Calculated properties

1. Sr2CaO2I2 (C2/m, monoclinic): r²SCAN-L (remark: doubtful: it includes the strain energy of another functional's geometry) ΔHf -2.55 eV/atom
2. Ti2Nb2WRu3 (I4mm): HSE12s calculated Eg 0.00 eV